Computed values

Crystal	Case	Functional	Remark	Maximum Gibbs energy rise from the reactants or any minimum to a later transition state at 25 °C [kJ mol⁻¹]
the aqueous cleavage of the Ge-Si bond of Ge(OSiH3)2(SiH3)-SiH3 (a cluster model of SiGe under its native oxide) by HF	3 further explicit waters, etchant at 1 mol/L, an alternative to the lowest path found, direct path with no adduct	ωB97M-V/C-PCM//B3LYP-D4	this method missed its lab check; ωB97M-V's barriers for Ge and SiGe are far above those from measured etch rates	168.6